First-principles data

- a-HfO₂ with an OH site density of 6.7 sites/nm², reaction [C11H19O2]* + HfCp(NMe2)3 → NMe2* + [C11H19O2]Hf(C5H5)(NMe2)2* (HfCp(NMe2)3 = (cyclopentadienyl)tris(dimethylamido)hafnium) at a full inhibitor layer of 2,2,6,6-tetramethyl-3,5-heptanedione (enol) (bound by Hthd + OH* → C11H19O2* + H2O; 1.7 per nm²), less one molecule per cell,, 1.19 nm² periodic slab model: rev-vdW-DF2//r2SCAN+rVV10 (remark: not checked against measurements; from a constrained structure, not a true saddle; one patch of a glass that a learned potential made) E_TS relative to the separated reactants 1.72 eV, activation barrier from the adsorbed state 2.63 eV
- aqueous half-reaction [RuF3(OH)2(H2O)]⁻ + H⁺ + e⁻ ⇌ [RuF3(OH)(H2O)2]⁻: ωB97M-V/C-PCM//B3LYP-D4 with no outer waters (remark: the same calculation in ωB97M-V/SMD missed its lab check) standard-state reduction potential referenced to SHE 0.64 V
- Pd₂Si [P6̄2m, #189], randomly distributed O interstitials, 5.8 defects per 100 lattice sites, static lattice, directionally averaged: LDA + Kubo-Greenwood on PBEsol geometries (remark: not checked against measurements; part may come from the host's own distortion; many defects may have changed form on relaxing; a cell changed shape, which a film might not allow) ρ_res 144 μΩ·cm, specific residual resistivity of the defects ρ_0/c 25 μΩ cm per % of sites
- Ru_W defect in a free-standing 2H-WS₂ monolayer: HSE06 hybrid DFT (remark: such values missed their lab check) (0/-1) level relative to the valence band maximum 2.18 eV, (0/-1) level's depth below the conduction band minimum 0.19 eV, (0/-1) transition level referenced to vacuum -3.94 eV
- gas-phase reaction WO2Me2 → WO2Me + Me: ωB97M(2)//PBE0-D3(BJ) ΔH_diss(298 K) of the bond 346.9 kJ mol⁻¹
- fcc Cu(111) / 3 atomic planes of Ta-terminated WC-type TaN(0001) / fcc Cu(111) junction, bottom layer first, near-coincidence cell with 4, 3 and 4 surface unit cells, strain no more than 0.4%, twist angles between neighbouring crystals' close-packed directions θ_1 = 30°, θ_2 = 30°, leads mutually twinned: r2SCAN meta-GGA (remark: an idealized interface) Bader charge transfer per unit area, bottom Cu (positive when this Cu donates electrons) -3.7 e/nm², Bader charge per area on the TaN (positive = electron deficit) 7.4 e/nm², net charge per unit area of the top Cu from Bader analysis -3.7 e/nm²
- the reaction cyclo[C(CH3)CH2CH2CH2CH2]* → cyclo[C(CH3)CH2CH2CH2CH]* + H* on Ir(111): RPBE//rev-vdW-DF2 (remark: not checked against measurements) reaction energy for separately adsorbed reactants and products -0.34 eV
- amorphous In-Ga-Zn-O (In:Ga:Zn = 5:1:6), O atom (bonded to 3 In and 1 Zn; 2.65 Å from the defect) at an O vacancy (charge 0; the missing O was bonded to 1 In and 3 Zn; nearest metals In at 1.5 Å, Zn at 1.5 Å, Zn at 2.4 Å, Zn at 2.9 Å and In at 3.5 Å): r2SCAN meta-GGA (remark: not checked against measurements; a learned potential made the glass; it may ionize in a larger cell; with the core hole its sign may differ) initial-state oxygen 1s core-electron binding energy minus its mean value in the film without defects 0.19 eV, O 1s binding energy shift in the initial-state approximation, relative to the same atom without the defect 0.20 eV
- exchange reaction Co(CH₂CHCH₂)(CO)₃(g) + Al(CH₃)₂Cl(g) → CoCl(CO)₃(g) + Al(CH₂CHCH₂)(CH₃)₂(g): collision-limit rate theory on ωB97M-V//ωB97X-D3(BJ) (remark: not checked against measurements; no saddle was found, and the real rate may be far lower; needs a change of spin, so may be far slower) log10 of an upper bound on the reaction probability per collision (100 °C, triplet path, high-pressure limit) -8.2, log10 of an upper bound on the reaction probability per collision (200 °C, triplet path, high-pressure limit) -6.0, log10 of an upper bound on the reaction probability per collision (300 °C, triplet path, high-pressure limit) -4.6, log10 of an upper bound on the reaction probability per collision (400 °C, triplet path, high-pressure limit) -3.6
- gas-phase reaction Ru(CH2CHCH2)2(cod) → RuH(CH2CHCH2)(cod) + CH2CCH2, cod: 1,5-cyclooctadiene: PBE0-D3(BJ) (remark: not checked against measurements) reaction enthalpy Δ_rH at T = 298 K 229.3 kJ mol⁻¹, entropy of reaction at 298 K and 1 bar 211 J/(mol K)
- C on the Si site at the (101) twin boundary in MnP-type NiSi, 0.99 solute atoms/nm²: DFT (PBEsol) (remark: not checked against measurements; a lower structure may exist) ΔE_seg, most stable site, referenced to the like site in bulk NiSi (negative for binding) -0.29 eV
- amorphous In-Ga-Zn-O (In:Ga:Zn = 4:2:3), O atom (bonded to 4 In; 3.67 Å from the defect) at an O vacancy (charge 0; the missing O was bonded to 2 In and 2 Zn; nearest metals In at 2.1 Å, Zn at 2.1 Å, Zn at 2.6 Å, In at 3.2 Å and In at 3.5 Å): r2SCAN meta-GGA (remark: not checked against measurements; a learned potential made the glass; it may ionize in a larger cell; includes a lasting rearrangement of the glass; with the core hole its sign may differ) initial-state oxygen 1s core-electron binding energy minus its mean value in the film without defects 0.28 eV, O 1s binding energy shift in the initial-state approximation, relative to the same atom without the defect -0.14 eV
- Ru(0001), with a quarter layer of O in hcp hollows (2×2), C atom (bonded to 2 H and 2 C; one of 2 alike) of intact adsorbed tricarbonyl(1,3-cyclohexadiene)ruthenium, coverage 0.99 per nm²: RPBE ΔSCF on r2SCAN+rVV10 geometries (remark: not checked against measurements) core-level C 1s binding-energy shift (relative to C bonded to 2 H and 2 C in gaseous Ru(chd)(CO)3, after adding the adsorbate-free surface's work function) -0.75 eV
- ordered Hf₀.₅Zr₀.₅O₂ [P2₁, #4], Ge_{Zr}, chemically ordered alloy: r2SCAN with HSE06 band edges + a polaron self-interaction correction (remark: a charge may not be stable; the host's gap may be too narrow; the carriers probably lie mostly on the host's atoms) (+1/0) level relative to the valence band maximum 0.86 eV, (+1/0) level's depth below the conduction band minimum 4.85 eV
- amorphous InGaZnO4 of low density (5.53 g/cm³), Zn atom (bonded to 4 O; 2.59 Å from the defect) at interstitial H (charge +1; as a hydroxyl; nearest metals In at 2.5 Å, Zn at 2.6 Å, Zn at 2.8 Å, Ga at 2.9 Å and Zn at 3.2 Å): r2SCAN meta-GGA (remark: not checked against measurements; a learned potential made the glass; without the cell's charged background, about 0.2 eV higher per unit of positive charge; with the core hole its sign may differ) initial-state zinc 1s core-electron binding energy minus its mean value in the film without defects -0.06 eV, Zn 1s binding energy shift in the initial-state approximation, relative to the same atom without the defect 0.18 eV
- AlMe3 adsorbed on GaN(10-10), with one NH2 on each top Ga and one H on each top N, coverage 1.01 per nm², intact: r2SCAN+rVV10 net Bader charge of the adsorbate 0.01 e, VL shift upon adsorption 1.03 eV